DFT results

Compound; System; Functional; Remark; Result
In2O3 with an amorphous structure; "O atom (bonded to 3 In; 2.92 Å from the defect) at an O vacancy (charge 0; the missing O was bonded to 4 In; nearest metals In at 1.7 Å, In at 2.0 Å, In at 2.3 Å, In at 2.7 Å and In at 3.4 Å)"; HSE06 on r2SCAN geometries; "such values missed their lab check; a learned potential made the glass"; quadrupole coupling C_Q of ¹⁷O 4.96 MHz
HCHO(ads) → HCO(ads) + H(ads) on Ru(0001) with 1.3 nm⁻² of preadsorbed 2,3-dimethylbutadiene; 1.59 nm² cell, dmbd: 2,3-dimethylbutadiene; harmonic transition-state theory on RPBE//rev-vdW-DF2; any barrier to entering the layer is left out; log10 of the reaction probability per collision from the gas (300 °C, if the layer doesn't block it) -0.3